crystal; space group; method; remark; result
EuUO3; Pnma, orthorhombic; r²SCAN+U; -; formation energy per atom -3.43 eV/atom
V2O3F3; Cm; r²SCAN+U+rVV10; -; "mean Bader basin volume V_Bader of V 6.7 Å3; mean Bader basin volume V_Bader of O 13.3 Å3; mean Bader basin volume V_Bader of F 12.9 Å3"
In3PuS6; P21/m, monoclinic; r2SCAN meta-GGA; -; "VBM offset between the two spin channels 0.88 eV; width of the fully spin-polarized energy window above the CBM 0.17 eV"
Y2W2C3; C2/m; r2SCAN meta-GGA; -; "density of states at the Fermi energy including spin-orbit interaction 0.33 per eV per atom; E_coh with spin-orbit coupling 6.98 eV/atom"
Nb3Co8Zn; R3m, rhombohedral; r2SCAN meta-GGA; -; site-resolved magnetic moment (Zn) -0.03 μ_B
Sr4Ir3C5; C2/m; r2SCAN meta-GGA; metallic, and in good metals electrons carry most of the heat; "bulk modulus divided by modulus of rigidity 2.78; longitudinal speed of sound 4.16 km/s; transverse speed of sound 2.05 km/s; Debye sound velocity v_D 2.30 km/s; Debye temperature θ_D 256 K; minimum phonon thermal conductivity 0.64 W/(m K)"
Y3Mg2Au4; Amm2, orthorhombic; r2SCAN meta-GGA; -; "shear modulus G 27.1 GPa; Young's modulus of elasticity 73.5 GPa; Poisson coefficient 0.36; density 9.22 g/cm3; bulk modulus −V(∂P/∂V) 85.5 GPa; Ranganathan–Ostoja-Starzewski anisotropy index 0.80"
Ba5Sm8Mn4O21; I4/m, tetragonal; r²SCAN+U; -; "electron occupation of the 5p subshell per barium atom 5.9; DOS-weighted average of E − E_VBM over occupied Ba 5p states -12.62 eV; electron occupation of the 5d subshell per samarium atom 1.3; DOS-weighted average of E − E_VBM over occupied Sm 5d states -3.83 eV; electron occupation of the 3d subshell per manganese atom 5.2; DOS-weighted average of E − E_VBM over occupied Mn 3d states -2.97 eV"
Ba2PdCmO6; Fm-3m, cubic; r2SCAN meta-GGA; -; "electron occupation of the 5p subshell per barium atom 5.9; occupied Ba 5p band center relative to the Fermi level -11.25 eV; electron occupation of the 4d subshell per palladium atom 7.9; occupied Pd 4d band center relative to the Fermi level -3.75 eV; Cm 6d electron count per atom (filled states) 1.6; band center ε_6d − E_F of occupied Cm states -3.34 eV"
Ag6Au5; C2/m, monoclinic; r2SCAN meta-GGA; -; average interband contribution to Im(ε) in the 800–2500 nm range 25
Sr2Rh4SbAs3; P-4m2; r2SCAN meta-GGA; -; "electron occupation of the 4s subshell per arsenic atom 1.7; occupied As 4s band center relative to the Fermi level -11.84 eV; electron occupation of the 4p subshell per arsenic atom 3.7; occupied As 4p band center relative to the Fermi level -4.13 eV"
Ba6Ag3Ge5; Cm, monoclinic; r2SCAN meta-GGA; -; "plasma energy ħω_p 1.50 eV; v_F,rms 3.15 ×10⁵ m/s; ρ·λ 75.1 ×10⁻¹⁶ Ω m²; minimum unscreened plasma frequency 1.18 eV; maximum Drude plasma frequency 1.88 eV; ρλ product along the best axis 48.5 ×10⁻¹⁶ Ω m²"